First-principles data

Al(Me-amd)I adsorbed on Al/Co-terminated CoAl(110), Me-amd: N,N'-dimethylacetamidinate | rev-vdW-DF2 (remark: a bond is so stretched that an adsorbate may be little more than its pieces) | shortest bond from adsorbate Al to surface Co 2.26 Å | shortest bond from adsorbate Al to surface Al 2.86 Å | shortest bond from adsorbate I to surface Co 2.59 Å | shortest bond from adsorbate I to surface Al 3.06 Å | Al-N bond length within the adsorbate 1.93 Å | longest C-N bond length within the adsorbate 1.45 Å